Simulation summary

Calculations on Cr3Si-type Nb3Pt with MS1 yield an energy of formation of -0.5 eV per atom.
With HSE06, we obtain for Pt2RhAl [P4/mmm] an energy of formation of -0.8 eV per atom.
Calculations on Ta3Pd [Pm-3n] with MS2 yield an energy of formation of -0.2 eV per atom.
Calculations on Rb2KTlCl4 [P2/m] with revTPSS (remark: doubtful: it includes the strain energy of another functional's geometry) yield an energy of formation of -1.7 eV per atom.
With r2SCAN, we obtain for CsHgSb [R3m] an energy of formation of -0.4 eV per atom.
With r²SCAN+D3(BJ), we obtain for ZrTeS4 [P2/m] an energy of formation of -0.9 eV per atom.
With SevenNet-0 (machine-learned potential), we obtain for ordered In0.5Al0.5O [Pna21] an energy of formation of -2.1 eV per atom.
Calculations on AuGa [Pnma] with SevenNet-0 (machine-learned potential) (remark: doubtful: it relaxed to a cell whose proportions differ from the given one's by over 8%) yield an energy of formation of -0.2 eV per atom.
Calculations on Cr3Mo2WB6 [C2] with RPA@r²SCAN yield an energy of formation of -0.5 eV per atom.
Calculations on Ga2AlBP4 [P-42m] with LDA yield an energy of formation of -0.3 eV per atom.
With LDA, we obtain for Ba4Tl3InBi2As2 [Cm] (remark: doubtful: it includes the strain energy of another functional's geometry) an energy of formation of -0.7 eV per atom.
In experiments on CaCl2 (Pnnm), the formation enthalpy is -795 kJ/mol, or -2.7464 eV/atom (hydrophilite, 298 K). Calculations on hydrophilite (CaCl2) with r²SCAN+D3(BJ) (remark: doubtful: it includes the strain energy of another functional's geometry) yield an energy of formation of -2.8 eV per atom.
With HSE06, we obtain for Mg2La3Sn [Cmmm] (remark: doubtful: it includes the strain energy of another functional's geometry) an energy of formation of -0.4 eV per atom.
With r²SCAN+rVV10, we obtain for Sn2GeSiO8 [Cmmm] an energy of formation of -2.1 eV per atom.
Calculations on La3Tl3S3TeSe2 [Cm] with r²SCAN+SOC yield an energy of formation of -1.6 eV per atom.
Calculations on Cd3TiRh4 [P4/mmm] with AM05 yield an energy of formation of -0.3 eV per atom.
Calculations on ScRu2GeP [I4mm] with LDA yield an energy of formation of -0.8 eV per atom.
Calculations on ZrTi2Te6 [P-31m] with LDA yield an energy of formation of -0.8 eV per atom.
In the lab, AgCN (R3m) shows a formation enthalpy of 146 kJ/mol (298 K). With r2SCAN, we obtain for AgCN [P6mm] (remark: doubtful: it includes the strain energy of another functional's geometry) an energy of formation of 0.4 eV per atom.
With BEEF-vdW, we obtain for Sc4P3Se [Pm-3m] an energy of formation of -1.6 eV per atom.
Calculations on Ca4SeSF4 [C2/m] with r²SCAN+D3(BJ)-ATM (remark: doubtful: it includes the strain energy of another functional's geometry) yield an energy of formation of -3.5 eV per atom.
Calculations on K2CaTe2 [Ibam] with PET-OMAD-S+D3(BJ) (machine-learned potential) yield an energy of formation of -1.2 eV per atom.
With PET-MAD-S 1.6 (machine-learned potential), we obtain for Rb3AgI2 [Immm] an energy of formation of -1.2 eV per atom.
With rSCAN, we obtain for ZrVCSi [P-3m1] (remark: doubtful: it includes the strain energy of another functional's geometry) an energy of formation of -0.7 eV per atom.
With r2SCAN, we obtain for Ba4PtPd [C2/m] an energy of formation of -0.6 eV per atom.
With HSE06, we obtain for SrCaCu2Ga2 [P-3m1] an energy of formation of -0.3 eV per atom.
With LAK, we obtain for Ba2AuCu [Amm2] (remark: doubtful: it includes the strain energy of another functional's geometry) an energy of formation of -0.4 eV per atom.
Calculations on Cu2SnS2Se [Imm2] with LAK (remark: doubtful: it includes the strain energy of another functional's geometry) yield an energy of formation of -0.5 eV per atom.
Calculations on Mg3Pd2Cu [P4/mmm] with PET-OMAD-S (machine-learned potential) yield an energy of formation of -0.5 eV per atom.
With HSE06, we obtain for WRhNi4 [F-43m] an energy of formation of 0.1 eV per atom.
Calculations on Sr2HfZr2O8 [C2/m] with HSE06 yield an energy of formation of -3.4 eV per atom.
With MS1, we obtain for BaSrLaTaO6 [R3] an energy of formation of -3.2 eV per atom.